Computed values

[r2SCAN on r2SCAN+rVV10 geometries] amorphous SiO2 surface with OH at an areal density of 4.1 nm⁻², adsorbed product of the step O-H* + O-PCl2* → (O)2PCl* + HCl (earlier: PCl3 binds at O-H and loses Cl as HCl), 0.69 nm⁻² coverage (remark: one small patch, and a learned potential made the glass; the surface is metastable, as it has a lower form; the product may have lower forms): vacuum-level shift upon adsorption (vs. the adsorbate-free surface) = 0.07 eV
[r2SCAN on r2SCAN+rVV10 geometries] α-Al2O3 with a hydroxylated (1-102) facet carrying terminal OH at 4.1 nm⁻² and bridged OH at 4.1 nm⁻², intact adsorbed aniline, 0.82 nm⁻² coverage: vacuum-level shift upon adsorption (vs. the adsorbate-free surface) = -0.33 eV